Simulation summary

| Crystal | Case | Theory | Remark | Result |
|---|---|---|---|---|
| amorphous multicomponent oxide with In, Ga and Zn cations in a mole ratio of 1:3:2 | O atom (neighbours Ga at 1.83 Å (which has 4 O), Zn at 1.95 Å (4 O), Zn at 1.95 Å (4 O)), melt-quench model no. 5, without defects, 1 eV smearing, energy calibration from the experimental ZnO peak position | LAK with a full core hole on r2SCAN geometries | not checked against measurements; a learned potential made the glass | X-ray absorption cross-section σ at O K-edge peak 1 of 3 0.97 Mb; σ_peak (O K-edge, 2nd of 3 peaks) 0.93 Mb; σ_peak (O K-edge XAS, peak 3 of 3) 0.48 Mb |
| amorphous Ga-Zn mixed oxide with a molar Ga-to-Zn ratio of 1:1 | O atom (of a hydroxyl; neighbours Ga at 1.85 Å (which has 4 O), Zn at 1.97 Å (4 O); H at 0.984 Å; 0.98 Å from the defect) at interstitial H (charge +1; as a hydroxyl; nearest metals Ga at 2.4 Å, Zn at 2.5 Å, Ga at 2.6 Å, Zn at 3.1 Å and Zn at 3.1 Å), broadening width 1 eV, energies corrected to reproduce the experimental peak in ZnO | r2SCAN with a full core hole | not checked against measurements; a learned potential made the glass; includes a lasting rearrangement of the glass | σ_peak of the O K-edge absorption (single peak) 1.63 Mb |
| amorphous In-Ga oxide (In:Ga = 1:1) | O atom (neighbours Ga at 1.82 Å (which has 4 O), Ga at 2.01 Å (5 O), In at 2.16 Å (6 O), In at 2.20 Å (7 O)), defect-free, quenched sample 8, 1 eV broadening, energy scale calibrated to ZnO's measured peak | LAK with a full core hole on r2SCAN geometries | not checked against measurements; a learned potential made the glass | X-ray absorption cross-section σ at O K-edge peak 1 of 2 1.43 Mb; σ_peak (O K-edge, 2nd of 2 peaks) 0.73 Mb |
| Ga₂O₃ with an amorphous structure | O atom (neighbours Ga at 1.86 Å (which has 4 O), Ga at 1.87 Å (4 O), Ga at 1.92 Å (4 O); 2.36 Å from the defect) at an O vacancy (charge 0; the missing O was bonded to 3 Ga; nearest metals Ga at 1.6 Å, Ga at 1.8 Å, Ga at 2.1 Å, Ga at 3.1 Å and Ga at 3.3 Å), broadening width 1 eV, energies corrected to reproduce the experimental peak in ZnO | r2SCAN with a full core hole | not checked against measurements; a learned potential made the glass | X-ray absorption cross-section σ at O K-edge peak 1 of 4 1.06 Mb; σ_peak (O K-edge, 2nd of 4 peaks) 1.01 Mb; σ_peak (O K-edge XAS, peak 3 of 4) 0.71 Mb; O K-edge XAS peak cross-section (peak 4 of 4) 0.53 Mb |
| amorphous In-Ga-Zn oxide (In:Ga:Zn = 2:1:2) | O atom (of a hydroxyl; neighbours Zn at 2.07 Å (which has 4 O), In at 2.27 Å (6 O), In at 2.37 Å (6 O); H at 0.970 Å; 0.97 Å from the defect) at interstitial H (charge +1; as a hydroxyl; nearest metals Zn at 2.4 Å, In at 2.7 Å, In at 2.7 Å, In at 2.8 Å and Zn at 2.9 Å), 1 eV broadening, energy scale calibrated to ZnO's measured peak | r2SCAN with half a core hole | not checked against measurements; a learned potential made the glass | X-ray absorption cross-section σ at O K-edge peak 1 of 2 1.30 Mb; σ_peak (O K-edge, 2nd of 2 peaks) 1.08 Mb |
| amorphous Ga-Zn mixed oxide with a molar Ga-to-Zn ratio of 1:2 | O atom (neighbours Zn at 1.90 Å (which has 4 O), Zn at 1.90 Å (4 O), Zn at 1.91 Å (4 O)), melt-quench model no. 3, without defects, 1 eV smearing, energy calibration from the experimental ZnO peak position | LAK with a full core hole on r2SCAN geometries | not checked against measurements; a learned potential made the glass | X-ray absorption cross-section σ at O K-edge peak 1 of 3 0.80 Mb; σ_peak (O K-edge, 2nd of 3 peaks) 0.87 Mb; σ_peak (O K-edge XAS, peak 3 of 3) 0.48 Mb |
| reduced-density amorphous InGaZnO₄ (ρ = 4.75 g cm⁻³) | O atom (neighbours Ga at 1.84 Å (which has 4 O), In at 2.12 Å (5 O), In at 2.12 Å (5 O)), melt-quench model no. 5, without defects, 1 eV smearing, energy calibration from the experimental ZnO peak position | r2SCAN with half a core hole | not checked against measurements; a learned potential made the glass | σ_peak of the O K-edge absorption (single peak) 1.97 Mb |
| amorphous In-Zn mixed oxide with a molar In-to-Zn ratio of 1:3 | O atom (neighbours Zn at 1.89 Å (which has 3 O), Zn at 2.07 Å (4 O), In at 2.17 Å (6 O), In at 2.26 Å (5 O); 2.56 Å from the defect) at an O vacancy (charge +2; the missing O was bonded to 1 In and 3 Zn; nearest metals Zn at 2.2 Å, Zn at 2.2 Å, In at 2.6 Å, Zn at 2.6 Å and Zn at 3.5 Å), broadening width 1 eV, energies corrected to reproduce the experimental peak in ZnO | r2SCAN with half a core hole | not checked against measurements; a learned potential made the glass | X-ray absorption cross-section σ at O K-edge peak 1 of 3 1.14 Mb; σ_peak (O K-edge, 2nd of 3 peaks) 1.02 Mb; σ_peak (O K-edge XAS, peak 3 of 3) 0.55 Mb |